- Cu₄S₃O (I4̄2m, tetragonal): r2SCAN meta-GGA density of states within about 0.4 eV of the Fermi energy 0.429 states/eV per atom, highest Γ-point phonon frequency of the simulation cell 395.0 1/cm, excess enthalpy over a mechanical mixture of P42/mmc CuO and P42/mmc CuS 62.81 meV per atom
- Ga₂AuAgZr₈ (P422, tetragonal): HSE06 hybrid DFT density of states within about 0.4 eV of the Fermi energy 0.902 states/eV per atom, highest Γ-point phonon frequency of the simulation cell 239.6 1/cm, excess enthalpy over a mechanical mixture of I422 Zr₄AgGa and I422 Zr₄AuGa 1.902 meV per atom
- AuCu (C2/m): MS1 density of states within about 0.4 eV of the Fermi energy 0.291 states/eV per atom
- TiAuIn2 (P4/mmm): DFT-LDA density of states within about 0.4 eV of the Fermi energy 0.564 states/eV per atom
- Cd3Au3Ag2 (C2/m): HSE12s density of states within about 0.4 eV of the Fermi energy 0.238 states/eV per atom, excess enthalpy over a mechanical mixture of Cmmm Au₃Ag and Cmmm Cd₃Ag -126.6 meV per atom
- Au₃PdSc₂ (P4mm, tetragonal): DFT (PBEsol) density of states within about 0.4 eV of the Fermi energy 0.438 states/eV per atom
- Ca6MgCd3Ga2 (I4mm): LAK density of states within about 0.4 eV of the Fermi energy 0.540 states/eV per atom
- PtTeS (P3m1, trigonal): HSE06+D3(BJ) density of states within about 0.4 eV of the Fermi energy 0.198 states/eV per atom
- Mg₆Ca₃Sr₂Ba (C2/m, monoclinic): HISS+SOC density of states within about 0.4 eV of the Fermi energy 0.731 states/eV per atom, excess enthalpy over a mechanical mixture of P4/mmm BaCaMg₂ and P4/mmm SrCaMg₂ 1.947 meV per atom
- NiPd₄ (Fmmm, orthorhombic): DFT (PBEsol) density of states within about 0.4 eV of the Fermi energy 1.548 states/eV per atom, spin polarization ratio near the Fermi energy -30.22 %, maximum atom-resolved spin moment 0.921 Bohr magnetons
- Al₄W₂Nb₅Ti (I4mm, tetragonal), shear strain of +2.4% between the [110] and [001] directions: HSE06 hybrid DFT density of states within about 0.4 eV of the Fermi energy 0.525 states/eV per atom, E_strain 2.040 meV per atom, shear component of the stress tensor 1.744 GPa
- tungsten diselenide (WSe₂) (P4₂/mnm, tetragonal): HSE06 hybrid DFT density of states within about 0.4 eV of the Fermi energy 0.475 states/eV per atom, highest Γ-point phonon frequency of the simulation cell 302.9 1/cm
- FeMnPt3Ni4 (Imm2): BEEF-vdW density of states within about 0.4 eV of the Fermi energy 1.087 states/eV per atom, spin polarization ratio near the Fermi energy -10.01 %, maximum atom-resolved spin moment 3.347 Bohr magnetons
- MnNiO2 (Cmmm): DFT (PBEsol) density of states within about 0.4 eV of the Fermi energy 0.572 states/eV per atom, spin polarization ratio near the Fermi energy 16.83 %, highest Γ-point phonon frequency of the simulation cell 448.1 1/cm, maximum atom-resolved spin moment 3.832 Bohr magnetons
- ordered NiSn₁.₂₅Ge₀.₇₅ (P4̄3m, cubic), +2.4% uniaxial deformation along [001]: HSE06 hybrid DFT (remark: doubtful) density of states within about 0.4 eV of the Fermi energy 0.285 states/eV per atom
- ZnRhIrV (Imm2, orthorhombic): DFT (PBEsol) density of states within about 0.4 eV of the Fermi energy 0.653 states/eV per atom, highest Γ-point phonon frequency of the simulation cell 244.4 1/cm
- Sc4HfTaCo6 (I4/mmm): DFT (PBEsol) density of states within about 0.4 eV of the Fermi energy 0.720 states/eV per atom, spin polarization ratio near the Fermi energy 10.27 %, maximum atom-resolved spin moment 0.592 Bohr magnetons
- RuNiCaGe₂ (I4̄m2, tetragonal): HSE06 hybrid DFT density of states within about 0.4 eV of the Fermi energy 0.267 states/eV per atom
- Bi₃GaIn₂Cd₃S₃ (Cm, monoclinic), in the Cd₃In₂GaSb₃S₃ lattice: BEEF-vdW density of states within about 0.4 eV of the Fermi energy 0.085 states/eV per atom
- SrSnAs (P21/m): DFT (PBEsol) density of states within about 0.4 eV of the Fermi energy 0.426 states/eV per atom
- TaNbWMo (I4/mmm): DFT-LDA density of states within about 0.4 eV of the Fermi energy 0.709 states/eV per atom
- Ca2La4PdPt5 (I4/mmm): HSE06 hybrid DFT density of states within about 0.4 eV of the Fermi energy 0.438 states/eV per atom, excess enthalpy over a mechanical mixture of P4/mmm CaLa₂Pd₃ and P4/mmm CaLa₂Pt₃ -3.481 meV per atom
- Hf₂ScLu₃C₄ (C2, monoclinic): r2SCAN meta-GGA density of states within about 0.4 eV of the Fermi energy 0.351 states/eV per atom, highest Γ-point phonon frequency of the simulation cell 621.2 1/cm, excess enthalpy over a mechanical mixture of Immm Sc₂HfC₂ and Immm Lu₂HfC₂ 5.003 meV per atom
- Al₃AgFeMn (I4/mmm, tetragonal): PBEsol+SOC density of states within about 0.4 eV of the Fermi energy 0.718 states/eV per atom, maximum atom-resolved spin moment 1.858 Bohr magnetons, maximum on-site orbital magnetic moment (absolute value) 0.034 Bohr magnetons